Calculated properties

Crystal & Symmetry & System & Theory & Remark & Formation energy from the elements [eV atom⁻¹] \\
\hline
2H-AgCoO$_{2}$ & - & - & PBE & - & -0.77 \\
GaAl$_{5}$Sb$_{5}$As & Pm, No. 6 & - & PBE & doubtful: it includes the strain energy of another functional's geometry & -0.21 \\
NbSeSBr2 & C2/m & - & r2SCAN+D3(BJ) & - & -1.07 \\
In$_{8}$AlGa$_{3}$P$_{12}$ & P1, No. 1 & - & r2SCAN & doubtful: it includes the strain energy of another functional's geometry & -0.42 \\
collapsed tetragonal CaFe$_{2}$As$_{2}$ & - & - & PBEsol & - & -0.60 \\
TiNb$_{2}$CN$_{2}$ & Imm2, No. 44 & - & PET-MAD-S 1.6 (machine-learned potential) & - & -1.26 \\
Si3GeN4O2 & P1 & - & WC & doubtful: it includes the strain energy of another functional's geometry & -1.39 \\
WS$_{3}$ & P4/ncc, No. 130 & two-dimensional crystal, number of layers: 1 & rev-vdW-DF2 & - & -0.33 \\
K$_{5}$Cl$_{3}$Br$_{2}$ & R-3m, No. 166 & - & AM05 & doubtful: it includes the strain energy of another functional's geometry & -2.00 \\
SnO & Pmn2$_{1}$, No. 31 & two-dimensional crystal, number of layers: 1 & LDA & - & -1.23 \\
Li3PS2Se2 & Fmm2 & - & PBEsol & doubtful: it includes the strain energy of another functional's geometry & -0.83 \\
TiSnSe$_{4}$ & P2/m, No. 10 & two-dimensional crystal, number of layers: 1 & rVV10 & - & -0.53 \\
SnSiC2 & P63mc & - & SevenNet-l3i5 (machine-learned potential) & - & 0.41 \\
Ge4SSe3 & Pmc21 & sheet, 1 layer & rev-vdW-DF2 & - & -0.16 \\
Ni$_{2}$AlAs & Pmn2$_{1}$, No. 31 & - & PBEsol & doubtful: it includes the strain energy of another functional's geometry & -0.43 \\
MoPtS3Se & Pm & - & rVV10 & - & -0.43 \\
WMo$_{2}$Si$_{6}$ & C222, No. 21 & - & PBE & doubtful: it includes the strain energy of another functional's geometry & -0.39 \\
Ca$_{3}$Ag$_{3}$As$_{2}$P & P-62m, No. 189 & - & MS2 & doubtful: it includes the strain energy of another functional's geometry & -0.78 \\
HfTiSi$_{6}$O$_{16}$ & C2, No. 5 & - & PBEsol & - & -2.93 \\
InGaSe$_{2}$ & P3m1, No. 156 & two-dimensional crystal, number of layers: 1 & MACE-MPA-0+D3(BJ) (machine-learned potential) & - & -0.47 \\
TiZrGeSi$_{3}$ & C222, No. 21 & - & r2SCAN & - & -0.47 \\
LiWO$_{3}$ & R-3c, No. 167 & - & RPBE & doubtful: it includes the strain energy of another functional's geometry & -1.95 \\
HfZrI$_{8}$ & P2, No. 3 & - & PBE+D3(BJ) & - & -1.24 \\
MnFeTe$_{2}$ & P-4m2, No. 115 & two-dimensional crystal, number of layers: 1 & rev-vdW-DF2 & - & 0.04 \\